hexagonal lanthana (P3̄m1), Sc replacing La (ScLa), charge -1, spin 1/2, about Cs symmetry, nucleus: La with 7 O at 2.36 to 2.87 Å, 3.8 Å from the atom with the most spin, mean of 2 alike / PBEsol on HSE06 geometries (remark: hardly checked against measurements for such a metal; the cell is far too small for this state; the orbital term is left out, and may be large; the isotropic part lacks core polarization) / A_iso(¹³⁹La): -0.83 MHz / anisotropic HF constant b of ¹³⁹La (defined by A∥ = a + 2b): 3.79 MHz
ordered Hf₀.₅Zr₀.₅O₂ (Pc), F-La pair (FO–LaZr), polar orthorhombic phase, Hf and Zr in alternate (001) planes, charge -1, spin 1/2, on the O site with 1 Hf and 2 Zr at a mean 2.11 Å, about C1 symmetry, nucleus: La with 7 O at 2.21 to 2.91 Å and 1 F at 2.45 Å, part of the defect, 4.02 Å from the atom with the most spin / DD-PBE0 on HSE06 geometries (remark: hardly checked against measurements for such a metal; this charge is never the stable one; the isotropic part lacks core polarization) / A_iso(¹³⁹La): -1.01 MHz / anisotropic HF constant b of ¹³⁹La (defined by A∥ = a + 2b): 0.16 MHz
m-hafnia, La-Lu pair (LaHf–LuHf), charge -1, spin 1/2, about C1 symmetry, nucleus: La with 7 O at 2.24 to 2.45 Å, part of the defect, 2.3 Å from the atom with the most spin / r²SCAN on HSE06 geometries (remark: this charge is never the stable one; the isotropic part lacks core polarization) / A_iso(¹³⁹La): 187 MHz / anisotropic HF constant b of ¹³⁹La (defined by A∥ = a + 2b): 55.3 MHz